DFT results

[r2SCAN+rVV10] monoclinic Cl₉CuMg₂Rb₃ (C2/m, monoclinic): magnetic moment per atom = 0.00 μB/atom
[r2SCAN meta-GGA] hexagonal Fe₃Hf₂Si (P6₃/mmc, hexagonal): unscreened Drude ħω_p = 3.13 eV, lowest bare plasma energy over all polarisations = 2.42 eV, lowest plasmon energy = 19.03 eV, solar absorptance at zero transmittance = 41 %, T_vis of a 10 nm film = 19 %, width of the hyperbolic region = 0.00 eV
[r2SCAN+rVV10] monoclinic C₂H₅Cl (P2₁/c, monoclinic): electron density-of-states effective mass = 3.9 m_e, effective density of states in the conduction band at room temperature = 1.9e+20 cm⁻³, energy distance from the lowest conduction band to the next = 0.00 eV, hole effective mass = 4.3 m_e, DOS effective mass m*_DOS (holes) = 7.2 m_e, hole effective density of states (Nv) at room temperature = 4.8e+20 cm⁻³
[r2SCAN meta-GGA] orthorhombic B₄Gd₂Rh₅ (Fmmm, orthorhombic): 5d orbital population per Gd atom (occupied states) = 2.0, centroid of the occupied Gd 5d PDOS (EF = 0) = -3.22 eV, 4f orbital population per Gd atom (occupied states) = 7.1, centroid of the occupied Gd 4f PDOS (EF = 0) = -5.60 eV, 4d orbital population per Rh atom (occupied states) = 8.1, centroid of the occupied Rh 4d PDOS (EF = 0) = -3.77 eV
[r2SCAN meta-GGA] monoclinic Mg₁₆SnZn₁₂ (Cm, monoclinic), 119Sn nuclear gamma resonance (NGR) spectrum: Sn isomer shift relative to CaSnO₃ or SnO₂ = 2.16 mm/s, quadrupole splitting (QS) at the Sn site = -0.58 mm/s, electric field gradient Vzz at Sn = 6.92 ×10²¹ V/m², quadrupole asymmetry parameter for tin = 0.21
[r2SCAN meta-GGA] triclinic Au₄CuPd₇ (P-1, triclinic): 4d orbital population per Pd atom (occupied states) = 9.4, centroid of the occupied Pd 4d PDOS (EF = 0) = -2.15 eV, 3d orbital population per Cu atom (occupied states) = 9.8, centroid of the occupied Cu 3d PDOS (EF = 0) = -1.72 eV, 5d orbital population per Au atom (occupied states) = 9.7, centroid of the occupied Au 5d PDOS (EF = 0) = -4.00 eV
[r2SCAN+rVV10] monoclinic HoNa₃Nd₂Se₆ (C2/m, monoclinic) (remark: 4f levels left out): calculated VBM–CBM gap = 2.11 eV
[r2SCAN meta-GGA] rhombohedral Al₈Fe₉Y₂ (R-3m, rhombohedral): worst-axis resistivity scaling figure of merit ρ0 × λ = 34.7 ×10⁻¹⁶ Ω m², current spin polarization = 64 %